Simulation summary

- amorphous form of InGaZnO4, O atom (neighbours Zn at 1.97 Å (which has 5 O), Zn at 2.00 Å (4 O), Zn at 2.05 Å (4 O), In at 2.07 Å (5 O); 2.44 Å from the defect) at interstitial H (charge -1; as H on metal; nearest metals Zn at 1.6 Å, Zn at 1.8 Å, In at 2.7 Å, In at 2.7 Å and Zn at 3.2 Å): DFT-r2SCAN (remark: such values missed their lab check; a learned potential made the glass; usually not the lowest form at this charge; includes a lasting rearrangement of the glass) C_Q(¹⁷O) -2.57 MHz, quadrupolar asymmetry parameter η_Q 0.60
- amorphous In-Ga-Zn oxide (In:Ga:Zn = 3:1:1), O atom (bonded to 4 In at 2.14 to 2.20 Å), defect-free, quenched sample 2: r²SCAN with semicore states (remark: such values missed their lab check; a learned potential made the glass; the sign means little, as η is near 1) C_Q(¹⁷O) -1.81 MHz
- amorphous InGaO_x (In/Ga = 1/2), O atom (bonded to 2 In and 2 Ga at 1.95 to 2.28 Å), quenched, defect-free, sample ID 2: LAK on r²SCAN geometries (remark: such values missed their lab check; a learned potential made the glass) C_Q(¹⁷O) -1.46 MHz
- amorphous form of In2O3, O atom (bonded to 4 In; 3.18 Å from the defect) at an O vacancy holding two H (charge 0; as two H on metals; the missing O was bonded to 4 In; nearest metals In at 2.1 Å, In at 2.4 Å, In at 2.7 Å, In at 2.8 Å and In at 3.5 Å): DFT-r2SCAN (remark: such values missed their lab check; a learned potential made the glass; includes a lasting rearrangement of the glass) C_Q(¹⁷O) -3.22 MHz, quadrupolar asymmetry parameter η_Q 0.47
- amorphous 1:1:2 indium-gallium-zinc oxide, O atom (bonded to 2 Ga and 1 Zn at 1.84 to 1.92 Å), quenched, defect-free, sample ID 2: DFT-r2SCAN (remark: such values missed their lab check; a learned potential made the glass) C_Q(¹⁷O) 3.66 MHz, quadrupolar asymmetry parameter η_Q 0.89
- amorphous 1:3:2 indium-gallium-zinc oxide, O atom (bonded to 1 In, 2 Ga and 1 Zn at 1.88 to 2.19 Å), quenched, defect-free, sample ID 3: r²SCAN with semicore states (remark: such values missed their lab check; a learned potential made the glass) C_Q(¹⁷O) -2.31 MHz
- amorphous 4:2:3 indium-gallium-zinc oxide, O atom (bonded to 2 In and 2 Zn; 2.57 Å from the defect) at an O vacancy holding one H (charge +1; as H on metal; the missing O was bonded to 2 In and 2 Zn; nearest metals Zn at 1.8 Å, Zn at 1.9 Å, In at 2.0 Å, In at 2.6 Å and In at 3.7 Å): LAK on r²SCAN geometries (remark: such values missed their lab check; a learned potential made the glass) C_Q(¹⁷O) 1.97 MHz
- amorphous In-Ga-Zn oxide (In:Ga:Zn = 2:2:1), O atom (bonded to 2 In and 2 Zn; 3.12 Å from the defect) at interstitial H (charge +1; as a hydroxyl; nearest metals Zn at 2.3 Å, In at 2.5 Å, Zn at 2.6 Å, In at 2.6 Å and In at 2.8 Å): HSE06 on r²SCAN geometries (remark: such values missed their lab check; a learned potential made the glass) C_Q(¹⁷O) 1.64 MHz
- amorphous 2:1:1 indium-gallium-zinc oxide, O atom (bonded to 2 In and 1 Ga; to 3 In and 1 Ga without the defect; 2.22 Å from the defect) at an O vacancy (charge +2; the missing O was bonded to 2 In and 1 Ga; nearest metals In at 2.2 Å, Ga at 2.7 Å, Zn at 2.7 Å, In at 2.7 Å and Zn at 3.0 Å): LAK on r²SCAN geometries (remark: such values missed their lab check; a learned potential made the glass) C_Q(¹⁷O) -3.86 MHz
- amorphous GaZnO_x (Ga/Zn = 5/1), O atom (bonded to 3 Ga; 3.45 Å from the defect) at interstitial H (charge -1; as a hydroxyl; nearest metals Ga at 2.6 Å, Zn at 2.7 Å, Ga at 3.1 Å, Ga at 3.2 Å and Ga at 3.3 Å): LAK on r²SCAN geometries (remark: such values missed their lab check; a learned potential made the glass; metals trap two of the electrons, and in HSE06 such forms are almost never as stable as charge +1; includes a lasting rearrangement of the glass) C_Q(¹⁷O) 5.11 MHz
- amorphous 3:2:1 indium-gallium-zinc oxide, O atom (bonded to 3 In and 1 Ga; 2.97 Å from the defect) at an O vacancy holding one H (charge +1; as H on metal; the missing O was bonded to 2 In and 2 Ga; nearest metals In at 2.0 Å, Ga at 2.3 Å, In at 2.3 Å, Ga at 2.4 Å and In at 2.9 Å): DFT-r2SCAN (remark: such values missed their lab check; a learned potential made the glass) C_Q(¹⁷O) 1.97 MHz, quadrupolar asymmetry parameter η_Q 0.76
- amorphous In-Ga-Zn oxide (In:Ga:Zn = 1:3:6), O atom (bonded to 1 In, 1 Ga and 1 Zn at 1.86 to 2.12 Å), defect-free, quenched sample 1: DFT-r2SCAN (remark: such values missed their lab check; a learned potential made the glass) C_Q(¹⁷O) 5.11 MHz, quadrupolar asymmetry parameter η_Q 0.42